Calculated properties

When Zr_{Mg} in B1 MgO (charge +1, spin 1/2, about D4h symmetry) is calculated with DD-PBE0 on HSE06 geometries, the net spin on all the Mg atoms is 0.05 electrons, the net spin on all the O atoms is 0.26 electrons and the net spin on all the Zr atoms is 0.69 electrons. We ran r2SCAN on HSE06 geometries on the (V_{O} + Mg_{Ti}) complex in rutile TiO₂ (charge +1, spin 1/2, about C1 symmetry) (remark: this charge is never the stable one) and found that its net spin on all the Mg atoms is -0.01 electrons, its net spin on all the O atoms is 1.07 electrons and its net spin on all the Ti atoms is -0.07 electrons.